HSE06 on r2SCAN+rVV10 geometries run on free-standing HfO2 slab (parent phase: polar orthorhombic Pca21, orientation: (101), cation layers: 6), polar axis c, bare (remark: not checked against measurements) finished: energy of the crystal that it was cut from relative to the bulk monoclinic (P21/c) phase = 72.4 meV per cation
LDA on r2SCAN+rVV10 geometries run on a free-standing (100) film of 8 cation layers cut from tetragonal (P42/nmc) ZrO2, indexed on a 3.6 × 3.6 × 5.2 Å cell, with 3 × (O added as a peroxide) on each face per 37 Å² cell (remark: not checked against measurements) finished: energy of the crystal that it was cut from relative to the bulk monoclinic (P21/c) phase = 54.7 meV per cation
LDA on r2SCAN+rVV10 geometries run on a free-standing (110) film of 8 cation layers cut from tetragonal (P42/nmc) Hf0.5Zr0.5O2, indexed on a 3.6 × 3.6 × 5.2 Å cell, Hf and Zr in alternate planes, bare (remark: not checked against measurements) finished: energy of the crystal that it was cut from relative to the bulk monoclinic (P21/c) phase = 84.7 meV per cation